Simulation summary

Calculations on the (11-20) hexagonal TiNbN2 surface in P-6m2 (5.9 Å film) with PW91 (remark: doubtful: it includes the strain energy of another functional's geometry) yield a surface energy σ of 2.68 J m⁻².

Calculations on a 2D slab of hexagonal ordered InSe0.5S0.5 in P63mc (1 layer) with r2SCAN+D3(BJ) yield a directionally averaged hole effective mass (harmonic mean) of 3.903 m_0.

With PBE+D3(BJ), we obtain for a 2D slab of monoclinic ordered W0.5Mo0.5O2 in Cm (2 layers) an ionization potential (IP) of 6.32 eV.

With DFT-PBE, we obtain for the (010) monoclinic HgPb2Sn surface in Cm (6.8 Å film) a work function Φ of 3.74 eV.

With DFT-PBEsol, we obtain for Fe in Fm-3m (remark: doubtful) a Poisson's ratio (Voigt–Reuss–Hill average) of 0.245, a speed of sound (longitudinal, polycrystalline) of 7.871 km/s, a transverse sound velocity v_t of the polycrystalline aggregate of 4.573 km/s and a Debye temperature Θ_D from the average sound velocity of 704.2 K. When Fe (Im-3m) is measured, the Poisson's ratio is 0.28 (welded), the longitudinal speed of sound is 5.9 km/s (isotropic material), the transverse speed of sound is 3.23 km/s (polycrystal, 293 K) and the Debye temperature is 453 K (calorimetric, heat capacity Debye fit).

Calculations on a 2D slab of Hf2ZrSe6 with DFT-PBE yield an ionization potential (IP) of 5.45 eV.

With MACE-MPA-0 (machine-learned potential), we obtain for tetragonal Hf2PtCu in P4/mmm a volume per atom of 17.8 Å^3/atom.

Calculations on the Mg_Zn^{0} defect (site 1 of 2) in tetragonal ordered Mg0.4Zn0.6O in I-4m2 (50-atom cell) with DFT-PBEsol yield a theoretical largest spacing between adjacent energy levels near the Fermi level of 1.434 eV and a theoretical electronic gap between occupied and empty levels of 1.434 eV. In the lab, Mg0.4Zn0.6O (alloy, wurtzite, P63mc) shows an optical gap of 4.35 eV (film, 298 K, direct-gap plot, excitonic edge, barrier layer, optical transmittance).

With PBE+D3, we obtain for a 2D slab of h-GaTe (1 layer) an ionization potential (IP) of 5.24 eV. Experiment gives GaTe (C2/m) an ionisation energy of 4.95 eV.

With RPBE, we obtain for CsLaNF in R3m a min. optical phonon freq. at Γ (imag. as negative) of 41.76 cm-1.

With PET-OMat-S (machine-learned potential), we obtain for the (11-20) surface of Ga4AlAs5 in R3m (8.1 Å film) a surface energy σ of 0.58 J m⁻².

Calculations on the (001) monoclinic Cr3Te4 surface (12.3 Å film) with DFT-PBE yield a net magnetic moment μ of 1.43 μB/atom.

Calculations on rhombohedral CdIn4As4Se in R3m with DFT-PBE yield a volume per atom of 29.7 Å^3/atom.

Calculations on a 2D slab of PtSe2 with DFT-PBEsol yield a unit cell dimension a of 3.699 Å and a thickness t measured between outermost atomic centres of 2.598 Å.

With DFT (r2SCAN), we obtain for the Ag_Mg defect (10-fold site) in rhombohedral Mg4AlSb in R-3m (1 in 16) (remark: doubtful: it includes the strain energy of another functional's geometry) a substitutional energy of -0.03 eV.

With DFT (r2SCAN), we obtain for the (010) surface of TiAl2 in Cmmm (6.1 Å film) (remark: doubtful: it includes the strain energy of another functional's geometry) a surface energy σ of 1.71 J m⁻².